Simulation summary

RPBE//rev-vdW-DF2 predicts that the reaction SiHCl3* → SiHCl2* + Cl* on Si-terminated IrSi(011) (axes b < a < c) precovered with 3.8 PF3 per nm² (1.57 nm² cell) (remark: a lower path, on which other bonds change too, may exist; the reactant is unbound in this method, so this means little) has an activation barrier relative to the adsorbed reactant of 2.20 eV.

DFT-r2SCAN gives a Ga atom (bonded to 4 O; 3.65 Å from the defect) at interstitial H (charge -1; as H on metal; nearest metals Zn at 1.6 Å, Ga at 1.7 Å, Ga at 3.2 Å, Ga at 3.5 Å and Zn at 3.6 Å) in amorphous phase of In-Ga-Zn-O with 2:3:1 cation stoichiometry (remark: not checked against measurements; a learned potential made the glass; usually not the lowest form at this charge; without the cell's charged background, about 0.2 eV higher per unit of positive charge; with the core hole its sign may differ) a Ga 1s XPS binding energy shift (initial-state approximation) referenced to the mean of all Ga sites in the defect-free film of -0.39 eV and a defect-induced initial-state shift in the Ga 1s binding energy of the same atom of 0.05 eV.

harmonic transition-state theory on optB88-vdW//rev-vdW-DF2 gives SiH3N(CH3)2* dissociation into SiH2N(CH3)2* and H* on Si-terminated Mo3Si(110) with 8.9 preadsorbed Cl atoms per nm² (1.35 nm² cell) (remark: the same calculation in rev-vdW-DF2 missed its lab check on clean surfaces' barriers; the layer rearranges into a higher form than its reference, and a lower one may exist; may be too fast, as any rise to the separated fragments isn't counted) a log10 k_fwd (s⁻¹) at 200 °C of -8.2, a log10 k_fwd (s⁻¹) at 300 °C of -4.8, a log10 k_fwd (s⁻¹) at 400 °C of -2.5 and a common logarithm of the reaction probability per surface collision from the gas phase at 300 °C, layer blocking not included of -16.7.

PBEsol on HSE06 geometries gives F on C's site next to Sc on Si's site in 4H-SiC (P63mc) (4H polytype, charge +1, spin 1/2, on the hexagonal site of C and the quasi-cubic site of Si, about Cs symmetry, nucleus: Si with 4 C at 1.87 to 1.90 Å, 2.92 Å from the atom with the most spin, mean of 2 alike) (remark: the isotropic part lacks core polarization) a ²⁹Si isotropic hf coupling (A_xx + A_yy + A_zz)/3 of -29.8 MHz and an axial spin-dipolar term b of the ²⁹Si A-tensor (A∥ = a_iso + 2b) of -1.97 MHz.

DFT-r2SCAN gives the Cu–Ba complex (Cu_i–Ba_Hf) in monoclinic hafnium oxide (P21/c, No. 14) (charge -3) a Bader charge on a single Hf atom at 2.9 Å from the defect centre of 2.56 e, a Bader charge on a single O atom at 3.2 Å from the defect centre of -1.27 e, a Bader charge on a single O atom at 3.4 Å from the defect centre of -1.34 e, a Bader charge on a single O atom at 3.5 Å from the defect centre of -1.34 e, a ⟨q_Bader⟩ over 2 O atoms at 3.8 Å from the defect centre of -1.33 e and a Bader charge on a single Hf atom at 3.9 Å from the defect centre of 2.49 e.

r2SCAN+rVV10 gives a surface O atom (bonded to 5 La; 3.3 Å below the adsorbate-free surface's top heavy atom) beside reacted HCOOH (split into CHO2 (on La) and H (on O)) on hydroxylated hexagonal La2O3(0001) (10.0 OH/nm²) (coverage 0.83 per nm²) (remark: one of several forms of this termination; the surface is metastable, as it has a lower form; other products may be lower) a smallest bonded O–La distance of 2.49 Å and a longest O–La bond length of 2.85 Å.

RPBE gives diffusion of Mo along the (10-11)[1-210] symmetric tilt GB in hcp Ru (remark: the same calculation in r2SCAN missed its lab check) a Q along [1-210] (formation + migration) of 3.64 eV, a Q along [10-1-2] (formation + migration) of 4.29 eV, a minimum activation energy over directions, referenced to bulk diffusion of -1.26 eV and an activation energy in the easiest direction minus the bulk value, plus the segregation energy of -1.47 eV.

r2SCAN+rVV10 gives a gain peak (mostly the symmetric B-H stretch of BH2 bonded to two Si) in the infrared difference spectrum (after less before, reacting groups only, field normal to the surface, 20 cm-1 line width) of the step B2H6(g) → BH3* + BH3(g) (at the two atoms of one dimer (bare Si and bare Si)) on Si0.25Ge0.75(001) slab with 2×1 reconstruction and H passivation of the remaining surface sites (2.5 nm² cell) (remark: not checked against measurements; the product may have lower forms) an IR band strength gained per cell, quoted for a single line with the same peak height of 23 km/mol.

DFT-r2SCAN gives a Ga atom (bonded to 4 O; 3.39 Å from the defect) (the lower in shift of 2 such) at interstitial H (charge -1; as a hydroxyl; nearest metals Ga at 2.4 Å, Ga at 2.6 Å, Ga at 3.0 Å, Ga at 3.4 Å and Ga at 3.4 Å) in amorphous Ga2O3 (remark: not checked against measurements; a learned potential made the glass; metals trap two of the electrons; includes a lasting rearrangement of the glass; without the cell's charged background, about 0.2 eV higher per unit of positive charge; with the core hole its sign may differ) a Ga 1s XPS binding energy shift (initial-state approximation) referenced to the mean of all Ga sites in the defect-free film of -0.11 eV and a defect-induced initial-state shift in the Ga 1s binding energy of the same atom of -0.02 eV.

HSE06 on r2SCAN geometries predicts that an In atom (bonded to 5 O at 2.08 to 2.22 Å) in amorphous phase of In-Ga-Zn-O with 3:1:1 cation stoichiometry (defect-free, quenched sample 5) (remark: such values missed their lab check, which had only other elements; a learned potential made the glass) has a C_Q(¹¹⁵In) of 386 MHz.

DFT-HSE06 predicts that the Li–Ga complex (Li_Mg–Ga_Mg) in periclase (magnesium oxide) (charge +1, spin 1/2, about Cs symmetry, nucleus: O with 5 Mg at 2.14 to 2.22 Å and 1 Li at 2.31 Å, with the most spin) (remark: HSE06, which gave the structure, may spread the hole too far) has a ¹⁷O HFC principal value A_ii (lowest in magnitude) of 64.9 MHz, a principal component of A(¹⁷O) with the second-largest magnitude of 65.0 MHz, a ¹⁷O principal hyperfine coupling constant (largest in magnitude) of -244 MHz and a core-polarisation term of the isotropic ¹⁷O HFCC of 86.7 MHz.

PBEsol on HSE06 geometries gives the Na–Cu complex (Na_Zn–Cu_Zn) in wurtzite zinc oxide (P63mc, No. 186) (charge -1, spin 1/2, about Cs symmetry, nucleus: Zn with 4 O at 1.95 to 1.98 Å, 3.25 Å from the atom with the most spin, mean of 2 alike) (remark: the isotropic part lacks core polarization) an a_iso(⁶⁷Zn) of -2.42 MHz and a Zn-67 anisotropic HFCC A_dip (A∥ = A_iso + 2A_dip) of 0.16 MHz.

HSE06+D3(BJ)//r2SCAN+rVV10 gives a cluster of 6 Co atoms on the bare monoclinic WO3(001) surface (lowest form found, unreacted with the surface) (remark: the same calculation in r2SCAN+rVV10 missed its lab check; may include a change of the surface itself; an atom lies within the surface; the program warned about an electronic state; the flat form isn't level) an average binding energy per atom of the supported cluster, free-atom reference (positive = bound) of 2.52 eV and a dissociation energy into adsorbed 4-atom and 2-atom clusters of -0.67 eV.

harmonic transition-state theory on RPBE//rev-vdW-DF2 gives Si2H6(ads) → 2 SiH3(ads) on NbSi2(10-12) (Si-terminated) with a preadsorbed Cl coverage of 9.1 nm⁻² (1.53 nm² cell) (remark: the layer has a lower arrangement that the search missed; the surface itself rearranges; counts from the reactant's rearranged layer; the top may be too high, as its layer is in a higher form than the reactant's; the search may have missed a lower arrangement of the layer; may include a further rebuilding of the surface; getting through the layer probably has a higher barrier; only an estimate, as no saddle converged) a common logarithm of the reaction probability per surface collision from the gas phase at 300 °C, layer blocking not included of -29.9.

r2SCAN+rVV10 gives the band of the antisymmetric As-H stretch of AsH2 bonded to Ge (one mode per cell) at the reacting site after the step AsH3(g) → AsH2* + H* (at the two atoms of one dimer (bare Ge and bare Ge)) on clean (2 × 1) Ge(001) surface (2.6 nm² cell) (remark: the product may have lower forms) a harm. freq. of 2150 1/cm, a ν_anh (Morse estimate) of 2070 1/cm and a ν̃_harm with H replaced by ²H of 1531 1/cm.

r2SCAN + harmonic transition-state theory gives Cl diffusing interstitially in hexagonal tantalum nitride (P-6m2, No. 187) (at rest Cl takes a site of N and pushes that atom out, in the fastest direction, along [001], under 1 bar each of HCl and H2, as if the solution stayed dilute and no compound formed) (remark: not checked against measurements; the small cell strains the interstitial, raising its energy; the small cell strains the saddle, raising its energy; a lower path may have been missed; reaching this path from the most stable site may cost more) a log10 P (permeability in atoms/m/s, T = 100 °C) of -175.8, a log10 P (permeability in atoms/m/s, T = 400 °C) of -89.9 and a log10 P (permeability in atoms/m/s, T = 800 °C) of -50.0.